r²SCAN+rVV10 run on a-SiO2 (4.1 OH/nm²), reaction WF6 → WF5* + F* (opening one of the surface's Si-O bonds), 1.45 nm² periodic slab model (remark: this method missed its lab check on barriers; one patch of a glass that a learned potential made; the slab has a lower form) finished: activation barrier (from the adsorbed state) = 0.85 eV, transition-state energy (relative to the separated reactants) = 0.28 eV